Calculated properties

Q: What does TPSSh give for MgMnSe₂ (space group P4̄m2)?
A: The net moment is 1.25 μB per atom.

Task: estimate the HSE result for La₂Ag₃Au (space group Pmm2).
Answer: density of states within about 0.2 eV of the Fermi level 0.629 states/eV per atom

Q: What does r²SCAN+rVV10 give for CrIBr₂ (space group C2) (FM ordering)?
A: The net moment is 0.75 μB per atom.

Q: What does GGA-PBEsol give for KIn₃I₄ (space group Cmmm)?
A: The density is 4.565 g/cm³, the mean distance to the nearest neighbour is 3.425 Å, the lattice constant a is 9.720 Å, the lattice constant b is 13.74 Å, the lattice constant c is 4.854 Å and the mean distance from the In site to its 6 nearest neighbours is 3.428 Å.

Q: What does r²SCAN give for CuAsSe (space group P2₁/m) (keeping the AgAsSe lattice)?
A: The mean distance to the nearest neighbour is 2.421 Å and the mean distance from the Cu site to its 8 nearest neighbours is 2.741 Å.

Q: What does PET-OMat-S (machine-learned potential) give for ZrPdCuIn (space group F4̄3m) (keeping the TiPdCuIn lattice)?
A: The longitudinal speed of sound in a polycrystal is 5.062 km/s, the transverse speed of sound in a polycrystal is 2.281 km/s and the elastic Debye temperature is 303.3 K.

Q: What does LC-ωPBE+SOC give for Sr2AuP (space group R3m) (on the lattice of Ba2AuP)?
A: The elastic constant C33 is 25.48 GPa, the elastic constant C44 is 1.14 GPa and the Poisson's ratio (Hill average) is 0.324.

Task: estimate the LAK result for cubic SrTiO₃ (space group Pm3̄m) (+3% [001]/[110] shear strain).
Answer: hole mass (harmonic mean over directions) 1.211 m_e, median energy of the optical transitions 6.426 eV, energy relative to the unstrained cell 4.196 meV/atom and shear stress 3.655 GPa

Q: What does GGA-PBEsol give for SnSTe (space group I212121)?
A: The computed band gap is 0.53 eV.

Task: estimate the GGA-PBEsol result for CuScF₄ (space group P4̄3m) (P = 4 GPa).
Answer: mean electron mass 0.63 electron masses

Q: What does r²SCAN give for ordered Ag₂GeS₂Te₀.₅Se₀.₅ (space group Cm) (-2% biaxial strain parallel to (001))?
A: The volume is 23.8 Å³ per atom.

Task: estimate the PET-OMat-S (machine-learned potential) result for As₂TeSeBr₂ (space group Pm) (Pm-ordered, unlike-pair fraction 62%) (remark: doubtful: it includes the strain energy of another functional's geometry).
Answer: energy relative to the Pm order with 46% unlike pairs 128.5 meV/atom

Q: What does rVV10 give for C₆F₈O₄ (space group P1̄) (+3% [100] uniaxial strain) (remark: doubtful)?
A: The mean electron mass is 6.16 electron masses.

Task: estimate the DFT-LDA result for MnB₄ (space group Immm).
Answer: density of states within about 0.2 eV of the Fermi level 0.213 states/eV per atom, spin polarisation near the Fermi level 1.65 % and largest spin moment on one atom 0.460 μB

Task: estimate the r²SCAN result for RbKCdTe (space group F4̄3m).
Answer: volume 38.6 Å³ per atom

Q: What does GGA-PBEsol give for CrPd₂Au₆ (space group C2/m)?
A: The volume is 16.1 Å³ per atom.

Task: estimate the MACE-MPA-0 (machine-learned potential) result for Mn5Fe (space group Amm2).
Answer: energy of formation -0.04 eV per atom

Task: estimate the SevenNet-0 (machine-learned potential) result for ordered K₀.₅Rb₀.₅CuC₂ (space group P4/mmm).
Answer: volume 24.5 Å³ per atom

Task: estimate the SevenNet-l3i5 (machine-learned potential) result for Mo₃Co₃Ag₂ (space group Pmm2).
Answer: energy of formation 0.43 eV per atom

Task: estimate the GGA-PBEsol result for Au2ZnSiS4 (space group I-4) (remark: without LO-TO splitting).
Answer: top optical phonon 468 cm⁻¹

Task: estimate the HSE result for ordered TiIn₀.₈Ga₀.₂ (space group P4/mmm) (remark: doubtful: it includes the strain energy of another functional's geometry).
Answer: energy of formation -0.29 eV per atom

Q: What does rVV10 give for CI₃F₃Ge (space group C2/m)?
A: The volume is 28.6 Å³ per atom.

Q: What does MS-B86bl give for Ti₃Si (space group Pm3̄n)?
A: The density of states within about 0.2 eV of the Fermi level is 1.449 states/eV per atom.

Task: estimate the r²SCAN result for NiLiAs (space group F-43m).
Answer: computed band gap 0.00 eV